| compound | symmetry | system | theory | remark | result | experiment |
|---|---|---|---|---|---|---|
| Zn2SiO4 | I-42d | Ga replacing Si (Ga_Si), 1 in 4 | LDA | - | ΔE_sub 5.43 eV | - |
| Ca2P | R-3m | - | GGA-PBE | - | computed energy band gap 0.00 eV | - |
| CdHgSe2(11-20) surface | P3m1 | 4.4 Å film | GGA-PBE | - | E_vac − E_VBM 5.68 eV | - |
| Ba2SrHf3O9 | Cmmm | - | GGA-PBEsol | - | E_f -3.50 eV per atom | - |
| Ru2GeSi | P21 | - | PET-OMAD-S (machine-learned potential) | - | average volume per atom 13.5 Å3/atom | - |
| 3C-SiC | F-43m | (110) surface, 9.3 Å film, hydrogen-capped | HSE | - | computed energy band gap 2.99 eV | bulk SiC (3C, F-43m): band gap = 2.36 eV (298 K) |
| Cu(111) surface | Fm-3m | 16.5 Å film | PBE+D3 | doubtful: it includes the strain energy of another functional's geometry | surface energy per unit area 2.15 J m⁻² | Cu (Fm-3m): mean surface energy = 1.6 J/m² (solid just below melting point, approximate) |
| FeCoSi4(11-20) surface | R-3m | 5.7 Å film | GGA-PBEsol | doubtful | near-Fermi-level density of states (DOS, window half-width ≈ 0.2 eV) 0.556 states/eV per atom | - |
| CaZnHf2O4F4 | Cm | - | GGA-PBEsol | - | E_f -3.27 eV per atom | - |
| NiO8Cl2 | R-3 | two-dimensional structure, 1 layer | LDA+U | - | highest spin magnetic moment among all atomic sites 1.703 μB | - |
| La4CuNiO8 | Cmmm | - | r²SCAN | - | highest spin magnetic moment among all atomic sites 0.441 μB | - |
| WTiS2Se2 | Cm | - | PBE+D3(BJ) | - | computed energy band gap 0.00 eV | - |